First-principles data

According to r2SCAN+rVV10, a neutral Al atom on Si's site in clean Si(001)-2×1, calculated in a cell of four dimers (1.18 nm² supercell) has a mean length of the Al atom's bonds to the host (in the sixth atomic layer) of 2.42 Å and a mean length of the Al atom's bonds to the host (in the ninth atomic layer) of 2.42 Å.